Computed values

| Formula | Theory | Shortest bond from adsorbate O to surface Cu [Å] | Shortest bond from adsorbate C to surface Cu [Å] | O-C bond length within the adsorbate [Å] | Longest C-C bond length within the adsorbate [Å] |
|---|---|---|---|---|---|
| cyclo[CH(O)CHCHCHCH] adsorbed on Cu(111) | rev-vdW-DF2 | 1.99 | 2.17 | 1.41 | 1.53 |